Calculations on ordered In<sub>0.2</sub>Al<sub>0.8</sub>As [P2<sub>1</sub>, monoclinic] with r²SCAN with spin-orbit coupling yield a Δ<sub>SO</sub> (r2SCAN+SOC) of 0.306 eV, a VB-edge spin splitting Δ<sub>v</sub> from r2SCAN of 0.000 meV, a coefficient of the k-linear term in the valence-band-edge spin splitting calculated with r2SCAN of 0.01 eV Å, a Rashba contribution to the spin texture at the valence band edge (r2SCAN) of 0.00 % and a r2SCAN spin splitting at the conduction band minimum of 4 meV.